First-principles data

Task: estimate the r²SCAN result for the ordered Rb$_{0.5}$Na$_{0.5}$HgBr$_{3}$ (11-20) surface in R-3, #148 (film thickness 14.2 Å) (remark: doubtful: the cells may differ in a second way, such as a distortion that only some of them made, so their differences needn't come from the stated change).
Answer: calculated smallest direct gap 2.879 eV

Q: What does r2SCAN+SOC give for the (100) surface of CuAsSe in Pnma (5.8 Å film) (remark: doubtful: the gap is so narrow that the bands may be crossed or inverted)?
A: The calculated smallest direct gap is 0.067 eV.

Task: estimate the HSE result for the B$_{5}$P$_{2}$AsSb$_{2}$ (100) surface in C2, #5 (film thickness 7.7 Å).
Answer: calculated smallest direct gap 0.796 eV

Q: What does HSE12 give for an atomically thin sheet of ordered Hf$_{0.6}$Ti$_{0.4}$SSe in Cm, #8 (1L nanosheet)?
A: The calculated smallest direct gap is 1.168 eV.

Task: estimate the HSE12 result for the Mg$_{2}$HgS$_{3}$ (010) surface in Fdd2, #43 (film thickness 18.2 Å).
Answer: calculated smallest direct gap 3.296 eV

Task: estimate the HSE result for the (100) surface of CsNa2H3 in Immm (8.2 Å film).
Answer: calculated smallest direct gap 3.770 eV

Q: What does HSE give for the ZnSb$_{2}$ (100) surface in P4$_{3}$2$_{1}$2, #96 (film thickness 8.9 Å)?
A: The calculated smallest direct gap is 1.430 eV.

Q: What does HSE06+D3(BJ) give for a sheet of Sn4PtS9Se in Cm (1 layer)?
A: The calculated smallest direct gap is 2.465 eV.